DFT results

Ga₂AlNP₂ (No. 119), -1.5% uniaxial strain along [001] by r2SCAN meta-GGA → V/N 16.9 Å³/atom
ScMo5 (C2/m), at 6 GPa by DFT (PBEsol) → V/N 15.4 Å³/atom
Rb3LaF6 (C2/m) by DFT (PBEsol) → V/N 22.4 Å³/atom
CrTe₂ (No. 63) by optPBE-vdW → V/N 26.3 Å³/atom
RbKO6 (C2/m) by HSE03 → V/N 17.8 Å³/atom
Cd₄STeSe₂ (No. 7) by HSE06 hybrid DFT → V/N 29.5 Å³/atom
HfMo₂N (No. 65) by DFT-LDA → V/N 14.0 Å³/atom
CaAuInGa (No. 12), at 4.5 GPa by r2SCAN meta-GGA → V/N 20.4 Å³/atom